crystal  symmetry  system  functional  remark  result
GaInAsSb  P4mm  -  MACE-MPA-0 (machine-learned potential)  -  V/N 26.7 Å^3/atom
Al3Cu7Ru2  P3m1  -  r²SCAN  -  mean density of states in a window of roughly ±0.4 eV centred on EF 0.461 states/eV per atom
CoSb2F12  P-1  2D sheet, 1L  rVV10  -  maximum local spin moment 2.646 μB
NbSi4C5  I-4m2  B on the C site (site 2 of 3), substitution level 1/25  r²SCAN  -  mean density of states in a window of roughly ±0.4 eV centred on EF 0.264 states/eV per atom
Sn2Hg2Ag4Se7S  Pm  -  r²SCAN  -  alloy formation enthalpy from the Pmn21 parent compounds Ag2HgSnSe4 and Ag2HgSnS4 0.117 meV/atom
AlCoMo3Nb3  R3  -  r²SCAN  -  lattice parameter a 7.098 Å; unit-cell parameter c 8.690 Å
L12 InPt3  -  (111) facet, t_film = 6.9 Å  GGA-PBEsol  -  mean density of states in a window of roughly ±0.2 eV centred on EF 0.941 states/eV per atom
Al6Cu2IrRu3  P4mm  -  r²SCAN  -  mean density of states in a window of roughly ±0.4 eV centred on EF 0.407 states/eV per atom
Hf2TiN3  P21/m  (100) surface, 16.2 Å film  r2SCAN+SOC  -  electron work function 3.95 eV
TiNbSi2As2  P4mm  neutral As vacancy (next to 4 As, 4 Nb and 1 Ti), 24-atom cell  rev-vdW-DF2  -  mean density of states in a window of roughly ±0.4 eV centred on EF 0.417 states/eV per atom
AlFe2Mo  Fm-3m  -  MVS  not the ground state; doubtful  mean density of states in a window of roughly ±0.4 eV centred on EF 0.938 states/eV per atom; spin polarization ratio near the Fermi energy -35.09 %; maximum local spin moment 2.253 μB
SnPb4Se2Te3  Fmm2  Sb on the Pb site (site 3 of 4), substitution level 1/12  r²SCAN  doubtful  substitution energy E_sub 1.77 eV
SnTiSSe3  Pm  -  DFT-LDA  doubtful: it includes the strain energy of another functional's geometry  formation enthalpy -0.72 eV/atom
hexagonal perovskite CoRbCl3  -  (11-20) facet, t_film = 13.8 Å  HISS  -  maximum local spin moment 2.744 μB
Zn15CdS10Te6  Cm  close pair  r²SCAN  -  calculated largest gap near EF 0.685 eV; calculated gap between the highest occupied and lowest unoccupied levels 0.685 eV
MnN2Cl2  C2/m  neutral N vacancy, 35-atom cell  rVV10  not the ground state; doubtful: the cell isn't fully relaxed  cell spin magnetic moment 38 μB; maximum local spin moment 4.500 μB
AuBa2N2  P-1  -  rev-vdW-DF2  -  mean density of states in a window of roughly ±0.4 eV centred on EF 0.542 states/eV per atom
In3Si3PTe8  P1  intermediate pair  rMS-RPBEl  doubtful: it includes the strain energy of another functional's geometry  energy of the pair relative to the two isolated defects 0.144 eV
Sn2Pb4ZnMgSe4S4  Pm  -  GGA-PBEsol  doubtful: the cell and its end members may not have kept one structure  alloy formation enthalpy from the P21/m parent compounds MgPb2SnSe2S2 and ZnPb2SnSe2S2 6.688 meV/atom
Ga5In3Se4S4  Pm  2D sheet, thickness of 2 layers  r²SCAN  -  electron effective mass m* 0.23 mₑ
Pt3Fe  I4/mmm  (100) facet, t_film = 3.9 Å  r²SCAN  -  electron work function 5.26 eV
La4O  R-3m  -  GGA-PBEsol  -  lattice parameter a 7.202 Å; unit-cell parameter c 8.844 Å
Mo3TaS6Te2  Cm  -  r2SCAN+D3(BJ)  -  formation enthalpy -0.89 eV/atom
TlGe3SbTe5  Cm  Bi on the Te site (site 3 of 5), substitution level 1/15  r²SCAN  -  substitution energy E_sub 0.98 eV